Computed values

| formula | space group | theory | result |
|---|---|---|---|
| Ba2BiO3I | P1 | r2SCANh | magnetic moment 0.00 μB per atom |
| strontium metaborate (SrB$_2$O$_4$) | C2/c | r²SCAN | density 3.35 g/cm³; cohesive energy 6.56 eV/atom |
| YCoGa$_3$Ge | I4mm | r²SCAN | formation energy -0.48 eV per atom |
| KNaTaNbO$_6$ | R$\bar{3}$ | HSE06 | computed band gap 5.81 eV |